Task: estimate the DFT-r2SCAN result for Cu2ScAlO4 (P-3m1, no. 164).
Answer: lowest zone-centre optic mode frequency (negative when imaginary) 62.06 cm⁻¹

Task: estimate the PET-MAD-S 1.6 (machine-learned potential) result for In4Al4P4Sb3As (R3m, no. 160) (-1% biaxial strain parallel to (0001)).
Answer: volume per atom 26.2 Å³ per atom

Task: estimate the DFT-r2SCAN result for Al2Pb (P-3m1, no. 164).
Answer: a 3.219 Å, c lattice constant 7.428 Å, ρ_calc 6.508 g/cm3 and mean nearest-neighbour distance 2.920 Å

Task: estimate the PBE+D3(BJ) result for α-MgCl2 (R-3m).
Answer: ρ_calc 2.391 g/cm3, mean nearest-neighbour distance 2.500 Å, a 3.615 Å, c lattice constant 17.53 Å and Mg-site bond length averaged over the 6 nearest neighbours 2.500 Å
In the lab, it shows a density of 2.316 g/cm³ (293 K) and a = 3.641 Å (CdCl2 type).